DFT results

Task: estimate the PET-OMAD-S (machine-learned potential) result for TaMo [Fd3̄m, cubic].
Answer: enthalpy of formation -0.09 eV/atom

Q: What does DFT-PBEsol give for RuPdP [F4̄3m, cubic]?
A: The enthalpy of formation is -0.53 eV/atom.

Q: What does DFT (r2SCAN) give for SrPdCuZn [R3m, rhombohedral]?
A: The enthalpy of formation is -0.41 eV/atom.

Q: What does DFT-PBEsol give for Ga₃AlP₃Sb [R3m, rhombohedral]?
A: The enthalpy of formation is -0.28 eV/atom.

Q: What does r2SCAN+SOC give for RbPSSe₂ [Immm, orthorhombic]?
A: The enthalpy of formation is -0.71 eV/atom.

Q: What does hybrid DFT (HSE06) give for GaAl₃Sb₃As [Pmm2, orthorhombic]?
A: The enthalpy of formation is -0.33 eV/atom.

Q: What does optB88-vdW give for CaAu2 [Imma] (remark: doubtful: it includes the strain energy of another functional's geometry)?
A: The enthalpy of formation is -0.79 eV/atom.

Q: What does DFT (LDA) give for MnPd2Pt [P4/mmm]?
A: The enthalpy of formation is -0.13 eV/atom.

Task: estimate the PET-OMat-S (machine-learned potential) result for MgGeTe2 [R-3m].
Answer: enthalpy of formation -0.44 eV/atom

Q: What does r2SCAN+rVV10 give for PtNiCuAl₃ [P4mm, tetragonal]?
A: The enthalpy of formation is -0.63 eV/atom.

Task: estimate the DFT (r2SCAN) result for LiGaSnS₄ [I4̄, tetragonal].
Answer: enthalpy of formation -0.88 eV/atom

Q: What does hybrid DFT (HSE06) give for full-Heusler ZrNi₂In?
A: The enthalpy of formation is -0.47 eV/atom.

Q: What does LAK give for CaScS₂ [P4/mmm, tetragonal]?
A: The enthalpy of formation is -2.15 eV/atom.

Q: What does DFT (LDA) give for Ag2CdSiSeTe3 [Cm]?
A: The enthalpy of formation is -0.13 eV/atom.

Task: estimate the DFT (r2SCAN) result for Zr₂AuAg [P4/mmm, tetragonal].
Answer: enthalpy of formation -0.26 eV/atom

Task: estimate the HSE06+D3(BJ) result for ZrSn₃S₆Te₂ [P3m1, trigonal].
Answer: enthalpy of formation -0.73 eV/atom

Task: estimate the DFT-PBEsol result for ordered Mg₀.₅Zn₀.₅Au [P4/mmm, tetragonal].
Answer: enthalpy of formation -0.41 eV/atom

Task: estimate the WC result for TaRu₅Al₄ [P4/mmm, tetragonal].
Answer: enthalpy of formation -0.63 eV/atom

Task: estimate the DFT (r2SCAN) result for Ge2SnTe4 [C2/m].
Answer: enthalpy of formation -0.06 eV/atom

Q: What does DFT (r2SCAN) give for HfNb₃Ti₂N₆ [P3m1, trigonal]?
A: The enthalpy of formation is -1.56 eV/atom.

Q: What does PET-OMat-S (machine-learned potential) give for LuNi₄Ge [F4̄3m, cubic]?
A: The enthalpy of formation is -0.37 eV/atom.

Q: What does DFT (r2SCAN) give for MgCdSi₂SbAs₃ [P1, triclinic]?
A: The enthalpy of formation is -0.24 eV/atom.

Q: What does DFT-PBEsol give for Zr₄Pd₄Li₃Ag [Imm2, orthorhombic]?
A: The enthalpy of formation is -0.35 eV/atom.

Task: estimate the DFT-PBEsol result for ordered SrTe₀.₂₅Se₀.₇₅ [Pmmm, orthorhombic].
Answer: enthalpy of formation -1.98 eV/atom

Task: estimate the DFT (r2SCAN) result for LiSrIrH6 [F-43m].
Answer: enthalpy of formation -0.63 eV/atom

Q: What does DFT (LDA) give for Hf₂CAl [R3m, rhombohedral]?
A: The enthalpy of formation is -0.72 eV/atom.

Task: estimate the r2SCAN+SOC result for NbW₃Mo₆ [Amm2, orthorhombic] (remark: doubtful: it includes the strain energy of another functional's geometry).
Answer: enthalpy of formation -0.04 eV/atom

Q: What does PET-MAD-S 1.6 (machine-learned potential) give for SrSn₂As₂ [R3̄m, rhombohedral]?
A: The enthalpy of formation is -0.62 eV/atom.

Task: estimate the AM05+SOC result for In4LaCd [P4/mmm] (remark: doubtful: it includes the strain energy of another functional's geometry).
Answer: enthalpy of formation -0.20 eV/atom

Q: What does SevenNet-0+D3(BJ) (machine-learned potential) give for HgHfF₆ [R3̄, rhombohedral] (remark: doubtful: it relaxed to a cell whose proportions differ from the given one's by over 8%)?
A: The enthalpy of formation is -2.89 eV/atom.

Task: estimate the RPA@r2SCAN result for BaAuZnIn [R3m].
Answer: enthalpy of formation -0.43 eV/atom

Task: estimate the DFT (r2SCAN) result for ScNbIn [I4mm, tetragonal].
Answer: enthalpy of formation -0.10 eV/atom